Calculated properties

With PET-OMat-S (machine-learned potential), we obtain for Ta₂InSe₂S₂ in Cc (Cc atomic arrangement with 71% mixed pairs) a bulk modulus of 27 GPa. With hybrid DFT (HSE06), we obtain for BaAg₂SiO₃Se in Cmm2 (+1% isotropic strain within the (100) plane) a volume of 18.5 Å³ per atom. Calculations on KRhS2 in R3m with DFT (r2SCAN) yield an electron effective mass of 0.45 electron masses. With DFT (r2SCAN), we obtain for U₂Mn in P6/mmm (remark: doubtful) a longitudinal speed of sound in a polycrystal of 4.214 km/s, a transverse speed of sound in a polycrystal of 2.803 km/s and an elastic Debye temperature of 352.9 K. Calculations on Ru2Co11NiZn2 in I4/mmm (+2% biaxial strain in the (001) plane) with DFT (r2SCAN) yield a magnetic moment of 1.47 μB per atom. With rVV10, we obtain for Ca₆SO₂F₆ in P3̄1m an electron effective mass of 0.50 electron masses. With HSE12, we obtain for Bi₂Si₃S₉ in P6₃/m a calculated smallest direct gap of 3.126 eV. With DFT (r2SCAN), we obtain for Sc₃BiSe₂ in Immm a density of 6.117 g/cm³, a mean distance to the nearest neighbour of 2.758 Å, a lattice constant a of 3.987 Å, a lattice constant b of 5.703 Å, a lattice constant c of 11.98 Å and a mean distance from the Se site to its 6 nearest neighbours of 2.793 Å. Calculations on MnAl₂ in P4/mmm with DFT (PBEsol) yield a magnetic moment of 0.40 μB per atom. Calculations on Ca₂TeF₂ in P3̄m1 (-1.5% isotropic strain within the (112̄0) plane) with AM05 yield an electron effective mass of 0.56 electron masses. With MACE-MPA-0 (machine-learned potential), we obtain for Hf₆Ga₂B in P4/mmm a bulk modulus of 124 GPa. With HSE06@PBE, we obtain for a sheet of In3GaTe4 (-1.5% uniaxial strain along a shortest lattice vector) a calculated band gap of 2.05 eV. Calculations on Nb₄Co₃Ni₃Cu₂ in Pm (+0.8% isotropic strain within the (001) plane) with DFT (r2SCAN) yield a density of states within about 0.4 eV of the Fermi level of 1.199 states/eV per atom, an energy relative to the unstrained cell of 2.101 meV/atom and a mean in-plane stress, positive in tension of 3.206 GPa. Calculations on MnFeCo₃PtNi₂ in P2/m (+1.2% isotropic strain within the (001) plane) with hybrid DFT (HSE06) yield a density of states within about 0.2 eV of the Fermi level of 0.321 states/eV per atom, a spin polarisation near the Fermi level of -37.33 % and a largest spin moment on one atom of 3.881 μB. Calculations on BaSrPt₂Al₃ in Cm with SOGGA yield a density of states within about 0.2 eV of the Fermi level of 0.493 states/eV per atom. With HSEsol, we obtain for MgZr₄In₅ in P4/mmm a density of states within about 0.2 eV of the Fermi level of 0.438 states/eV per atom.